First-principles data

crystal & space group & system & theory & result \\
\hline
Ga2IrZr5 & #139 & - & MACE-MPA-0 (machine-learned potential) & single-crystal elastic constant C44 39.50 GPa; Voigt-Reuss-Hill Poisson ratio ν_VRH 0.384; polycrystalline longitudinal sound velocity 4.484 km/s; transverse sound velocity v_t of the polycrystalline aggregate 1.945 km/s; θ_D from elastic constants 243.5 K \\
Co3Cr & #221 & - & DFT-r2SCAN & single-crystal elastic constant C44 208.0 GPa; Voigt-Reuss-Hill Poisson ratio ν_VRH 0.262; polycrystalline longitudinal sound velocity 7.416 km/s; transverse sound velocity v_t of the polycrystalline aggregate 4.211 km/s; θ_D from elastic constants 643.2 K \\
In5Al2N3As4 & R3m & - & PET-OMAD-S (machine-learned potential) & single-crystal elastic constant C44 27.14 GPa; Voigt-Reuss-Hill Poisson ratio ν_VRH 0.323; Vickers hardness H_V from an empirical formula 4.694 GPa; polycrystalline longitudinal sound velocity 4.636 km/s; transverse sound velocity v_t of the polycrystalline aggregate 2.371 km/s; θ_D from elastic constants 287.5 K \\
Ru5Rh3 & #119 & - & PET-OMAD-S (machine-learned potential) & single-crystal elastic constant C44 227.0 GPa; Voigt-Reuss-Hill Poisson ratio ν_VRH 0.229; polycrystalline longitudinal sound velocity 6.734 km/s; transverse sound velocity v_t of the polycrystalline aggregate 3.992 km/s; θ_D from elastic constants 554.3 K \\
PdZr & #129 & cell parameters taken from NbPd & PET-MAD-S 1.6 (machine-learned potential) & single-crystal elastic constant C44 81.31 GPa; Voigt-Reuss-Hill Poisson ratio ν_VRH 0.372 \\
CrVNb2 & #123 & - & MACE-MPA-0 (machine-learned potential) & single-crystal elastic constant C44 8.79 GPa; Voigt-Reuss-Hill Poisson ratio ν_VRH 0.431; polycrystalline longitudinal sound velocity 5.468 km/s; transverse sound velocity v_t of the polycrystalline aggregate 1.902 km/s; θ_D from elastic constants 258.8 K \\
GaAl2Mg & #119 & - & MACE-MPA-0 (machine-learned potential) & single-crystal elastic constant C44 17.66 GPa; Voigt-Reuss-Hill Poisson ratio ν_VRH 0.351; polycrystalline longitudinal sound velocity 4.946 km/s; transverse sound velocity v_t of the polycrystalline aggregate 2.371 km/s; θ_D from elastic constants 303.6 K \\
Na2HgMnCl6 & R3 & - & PET-OMat-S (machine-learned potential) & single-crystal elastic constant C44 6.09 GPa; Voigt-Reuss-Hill Poisson ratio ν_VRH 0.401; polycrystalline longitudinal sound velocity 3.368 km/s; transverse sound velocity v_t of the polycrystalline aggregate 1.372 km/s; θ_D from elastic constants 158.6 K \\
InCa & #221 & - & HSE12s+SOC & single-crystal elastic constant C44 38.12 GPa; Voigt-Reuss-Hill Poisson ratio ν_VRH 0.229 \\
ordered ScTe0.5Se0.5 & #123 & - & PET-OMAD-S (machine-learned potential) & single-crystal elastic constant C44 19.37 GPa; Voigt-Reuss-Hill Poisson ratio ν_VRH 0.297; polycrystalline longitudinal sound velocity 4.834 km/s; transverse sound velocity v_t of the polycrystalline aggregate 2.597 km/s; θ_D from elastic constants 307.5 K \\
V8Ag & I4/mmm & - & PET-MAD-S 1.6 (machine-learned potential) & single-crystal elastic constant C44 46.99 GPa; Voigt-Reuss-Hill Poisson ratio ν_VRH 0.360; polycrystalline longitudinal sound velocity 5.637 km/s; transverse sound velocity v_t of the polycrystalline aggregate 2.639 km/s; θ_D from elastic constants 368.6 K \\
CrNb3Hf2N6 & #156 & - & MACE-MPA-0 (machine-learned potential) & single-crystal elastic constant C44 152.4 GPa; Voigt-Reuss-Hill Poisson ratio ν_VRH 0.332; polycrystalline longitudinal sound velocity 6.548 km/s; transverse sound velocity v_t of the polycrystalline aggregate 3.282 km/s; θ_D from elastic constants 495.7 K \\
Cd2PbSeTe2 & #156 & - & SevenNet-0 (machine-learned potential) & single-crystal elastic constant C44 4.77 GPa; Voigt-Reuss-Hill Poisson ratio ν_VRH 0.393; polycrystalline longitudinal sound velocity 2.692 km/s; transverse sound velocity v_t of the polycrystalline aggregate 1.129 km/s; θ_D from elastic constants 114.0 K \\
Cr3Pt12Al & P4/mmm & - & PET-OMat-S (machine-learned potential) & single-crystal elastic constant C44 101.7 GPa; Voigt-Reuss-Hill Poisson ratio ν_VRH 0.324; polycrystalline longitudinal sound velocity 4.224 km/s; transverse sound velocity v_t of the polycrystalline aggregate 2.154 km/s; θ_D from elastic constants 291.6 K \\
LiZrPt2 & P4/mmm & - & MACE-MPA-0 (machine-learned potential) & single-crystal elastic constant C44 46.13 GPa; Voigt-Reuss-Hill Poisson ratio ν_VRH 0.363; polycrystalline longitudinal sound velocity 4.090 km/s; transverse sound velocity v_t of the polycrystalline aggregate 1.899 km/s; θ_D from elastic constants 250.1 K \\
Ga2Cu2Ca2Ba & #166 & - & PET-OMat-S (machine-learned potential) & single-crystal elastic constant C44 15.99 GPa; Voigt-Reuss-Hill Poisson ratio ν_VRH 0.298; polycrystalline longitudinal sound velocity 3.496 km/s; transverse sound velocity v_t of the polycrystalline aggregate 1.876 km/s; θ_D from elastic constants 208.9 K \\